At the rVV10 level, a neutral V_In center (site 2 of 7) in monoclinic ordered In0.875Ga0.125Se0.875S0.125 (Pm, No. 6) (supercell size: 32 atoms, reference: pure elements) shows a formation energy of 2.38 eV.
At the PET-OMat-S (machine-learned potential) level, a neutral Rh_Ir center (site 1 of 2) in hexagonal MoIr6Rh (P-6m2, No. 187) (supercell size: 24 atoms, reference: pure elements) shows a formation energy of -0.03 eV.
At the PET-MAD-S 1.6 (machine-learned potential) level, a neutral V_Al center (site 1 of 3) in monoclinic Ti3CuAl2 (P2/m, No. 10) (supercell size: 24 atoms, reference: pure elements) shows a formation energy of 2.64 eV.
At the MACE-MPA-0 (machine-learned potential) level, a neutral V_Ba center (site 1 of 2) in monoclinic Ba4AgGe (C2/c, No. 15) (supercell size: 24 atoms, reference: pure elements) shows a formation energy of 0.51 eV.
According to DFT-PBEsol, a neutral V_O center (4-fold site) in monoclinic Sr2IrInO6 (C2/m, No. 12) (supercell size: 30 atoms, reference: pure elements) has a formation energy of 3.44 eV.
According to DFT-PBEsol, a neutral V_Pt center (next to 12 Pt) in cubic Pt7Ag (Fm-3m, No. 225) (Ag-rich environment, 32 atoms per supercell) has a formation energy of 1.72 eV.
At the DFT-PBEsol level, a neutral Hf vacancy (site 2 of 3) in Hf3Zr2N5 (Cm) (30-atom cell, from the pure elements) shows a formation energy of 3.22 eV.
According to DFT-PBEsol, a neutral V_Ti center in trigonal Ti2W (P-3m1, No. 164) (Ti-rich environment, 27 atoms per supercell) has a formation energy of 2.87 eV.
At the PBEsol+D3(BJ) level, a neutral Cu interstitial in In4P2AsSb (Cm) (32-atom cell, from the pure elements) (remark: doubtful: it includes the strain energy of another functional's geometry) shows a formation energy of 1.33 eV.
According to rVV10, a neutral Se_Sn center (site 1 of 3) in triclinic ZrSn3SSe7 (P1, No. 1) (supercell size: 24 atoms, reference: pure elements) has a formation energy of 1.45 eV.
At the DFT-r2SCAN level, a neutral V_Sb center (site 3 of 4) in triclinic Zr3Pd4Sb4 (P1, No. 1) (supercell size: 33 atoms, reference: pure elements) shows a formation energy of 3.03 eV.
According to DFT-r2SCAN, a neutral Ti interstitial in Ti9VSi6 (P312) (32-atom cell, from the pure elements) has a formation energy of 2.64 eV.
At the DFT-r2SCAN level, a neutral H_i center in rhombohedral CrZrCN (R3m, No. 160) (supercell size: 28 atoms, reference: pure elements) (remark: not the ground state) shows a formation energy of 0.82 eV.
At the DFT-r2SCAN level, a neutral V_Se center (next to 3 In and 1 Sb) in rhombohedral AgIn4SbSe8 (R3m, No. 160) (supercell size: 28 atoms, reference: pure elements) shows a formation energy of 1.29 eV.
At the optB88-vdW level, a neutral V_Se center (site 3 of 3) in hexagonal ordered W0.5Mo0.5S0.5Se1.5 (P-6m2, No. 187) (supercell size: 36 atoms, reference: pure elements) (remark: doubtful: it includes the strain energy of another functional's geometry) shows a formation energy of 2.54 eV.
At the DFT-PBEsol level, a neutral V_S center (site 7 of 7) in monoclinic ordered Cd0.125Zn0.875S0.875Se0.125 (Pm, No. 6) (supercell size: 32 atoms, reference: pure elements) shows a formation energy of 3.61 eV.
According to SevenNet-l3i5 (machine-learned potential), a neutral Rh_Yb center in C15 YbRh2 (Yb-rich environment, 24 atoms per supercell) has a formation energy of 3.55 eV.
At the r2SCAN+SOC level, a neutral V_Ag center in tetragonal Au5AgSb (P4/mmm, No. 123) (supercell size: 28 atoms, reference: pure elements) (remark: doubtful: it includes the strain energy of another functional's geometry) shows a formation energy of 0.65 eV.
According to PET-MAD-S 1.6 (machine-learned potential), a neutral Ag_Pt center in hexagonal LaPt2Ag3 (P6/mmm, No. 191) (supercell size: 36 atoms, reference: pure elements) has a formation energy of 0.62 eV.
At the optB86b-vdW level, a neutral Sn_S center (site 4 of 7) in monoclinic ordered SnS1.75Te0.25 (Pm, No. 6) (supercell size: 24 atoms, reference: pure elements) (remark: doubtful: it includes the strain energy of another functional's geometry) shows a formation energy of 1.24 eV.
At the DFT (LDA) level, a neutral Sn_i center in monoclinic Ag4GaSn (C2/m, No. 12) (supercell size: 24 atoms, reference: pure elements) (remark: doubtful: it includes the strain energy of another functional's geometry) shows a formation energy of 0.59 eV.
At the DFT-PBEsol level, a neutral Ca_i center in tetragonal CaPt3P (I4mm, No. 107) (supercell size: 25 atoms, reference: pure elements) (remark: doubtful: the cell, or its vacuum, may be too small for this result) shows a formation energy of 2.71 eV.
At the DFT-PBEsol level, a neutral Zr vacancy (site 4 of 4) in HfZr4Nb2N7 (Cm) (42-atom cell, from the pure elements) shows a formation energy of 3.24 eV.
According to DFT-PBEsol, a neutral V_Zn center (5-fold site) in triclinic CuZn2WO6 (P1, No. 1) (supercell size: 30 atoms, reference: pure elements) has a formation energy of 3.43 eV.